DFT results

With r2SCAN, we obtain for orthorhombic Ta₃V₃B₄ (Amm2) a states at Fermi level with spin-orbit coupling of 0.30 per eV per atom and a cohesive energy with spin-orbit coupling of 6.91 eV/atom.
With r2SCAN, we obtain for monoclinic KPb(CO₃)₂ (C2/c) a states at Fermi level with spin-orbit coupling of 0.23 per eV per atom.
With r2SCAN, we obtain for trigonal PdAuSn₂ (P-3m1) a states at Fermi level with spin-orbit coupling of 0.33 per eV per atom.
Calculations on tetragonal Sr₂MgCu₄Sn₃ (P-4m2) with r2SCAN yield a states at Fermi level with spin-orbit coupling of 0.41 per eV per atom.
With r2SCAN+rVV10, we obtain for Cs3Th2PuSe6 (C2/m) a states at Fermi level with spin-orbit coupling of 0.53 per eV per atom.
Calculations on orthorhombic RhPd₄Pt₃ (Pmm2) with r2SCAN yield a states at Fermi level with spin-orbit coupling of 1.43 per eV per atom.
With r2SCAN, we obtain for tetragonal HfZr₂Ni₂ (P4/mbm) a states at Fermi level with spin-orbit coupling of 1.03 per eV per atom and a cohesive energy with spin-orbit coupling of 5.59 eV/atom.
With r2SCAN+rVV10, we obtain for monoclinic InSn₃Se₆ (P2₁/m) a states at Fermi level with spin-orbit coupling of 0.11 per eV per atom.
Calculations on Ta3Fe20B6 (Fm-3m) with r2SCAN yield a states at Fermi level with spin-orbit coupling of 0.52 per eV per atom and a cohesive energy with spin-orbit coupling of 5.42 eV/atom.
With r2SCAN, we obtain for La8IrAl2 (C2/m) a states at Fermi level with spin-orbit coupling of 0.88 per eV per atom and a cohesive energy with spin-orbit coupling of 4.38 eV/atom.
Calculations on monoclinic V₂WMo₂ (C2/m) with r2SCAN yield a states at Fermi level with spin-orbit coupling of 0.53 per eV per atom.
Calculations on Mg6RhPt (I4/mmm) with r2SCAN yield a states at Fermi level with spin-orbit coupling of 0.33 per eV per atom and a cohesive energy with spin-orbit coupling of 2.98 eV/atom.
With r2SCAN+rVV10, we obtain for tetragonal SrSnBi₂ (P4/mmm) a states at Fermi level with spin-orbit coupling of 0.54 per eV per atom.
With r2SCAN, we obtain for Sr2Au6Si (Fm-3m) a states at Fermi level with spin-orbit coupling of 0.35 per eV per atom.
Calculations on HfFe2Al5 (I4/mmm) with r2SCAN yield a states at Fermi level with spin-orbit coupling of 0.44 per eV per atom and a cohesive energy with spin-orbit coupling of 4.46 eV/atom.
With r2SCAN, we obtain for tetragonal Ba₂PdAu₃Ga₄ (P-4m2) a states at Fermi level with spin-orbit coupling of 0.53 per eV per atom.
Calculations on tetragonal MnNiIrGa (I-4m2) with r2SCAN yield a states at Fermi level with spin-orbit coupling of 0.20 per eV per atom.
Calculations on orthorhombic Sr₂PtAgAl₄ (Amm2) with r2SCAN yield a states at Fermi level with spin-orbit coupling of 0.43 per eV per atom.
Calculations on Ni2Ru2Ir (P21/m) with r2SCAN yield a states at Fermi level with spin-orbit coupling of 1.22 per eV per atom and a cohesive energy with spin-orbit coupling of 5.49 eV/atom.
Calculations on trigonal BiPd₂Se₃ (P-3m1) with r2SCAN yield a states at Fermi level with spin-orbit coupling of 0.46 per eV per atom.
Calculations on monoclinic NbVTe₄ (P2/m) with r2SCAN+rVV10 yield a states at Fermi level with spin-orbit coupling of 0.30 per eV per atom.
With r2SCAN, we obtain for cubic HfMnFeAl (F-43m) a states at Fermi level with spin-orbit coupling of 0.31 per eV per atom and a cohesive energy with spin-orbit coupling of 4.59 eV/atom.
Calculations on Hf2ZrCo3 (Cmmm) with r2SCAN yield a states at Fermi level with spin-orbit coupling of 0.43 per eV per atom and a cohesive energy with spin-orbit coupling of 5.64 eV/atom.
Calculations on tetragonal Ba₂YPt₄Sn₃ (P-4m2) with r2SCAN yield a states at Fermi level with spin-orbit coupling of 0.49 per eV per atom.
With r2SCAN, we obtain for CeMgTl (P-62m) a states at Fermi level with spin-orbit coupling of 0.09 per eV per atom.
With r2SCAN+rVV10, we obtain for monoclinic Ag₃IrI₂Cl₆ (C2/m) a states at Fermi level with spin-orbit coupling of 0.70 per eV per atom.
With r2SCAN, we obtain for tetragonal CrRh₁₂Pt₃ (P4/mmm) a states at Fermi level with spin-orbit coupling of 1.18 per eV per atom and a cohesive energy with spin-orbit coupling of 5.19 eV/atom.
Calculations on AuCu3-type YbSn₃ with r2SCAN yield a states at Fermi level with spin-orbit coupling of 0.38 per eV per atom.
Calculations on tetragonal Ni₂AuAl (P4/mmm) with r2SCAN yield a states at Fermi level with spin-orbit coupling of 0.51 per eV per atom.
With r2SCAN, we obtain for orthorhombic LaAuSi₂ (Cmcm) a states at Fermi level with spin-orbit coupling of 0.31 per eV per atom.
Calculations on rhombohedral Sc₄Pt₂AgAu (R-3m) with r2SCAN yield a states at Fermi level with spin-orbit coupling of 0.61 per eV per atom.
Calculations on Ta3V2W4 (P-3m1) with r2SCAN yield a states at Fermi level with spin-orbit coupling of 0.88 per eV per atom and a cohesive energy with spin-orbit coupling of 6.94 eV/atom.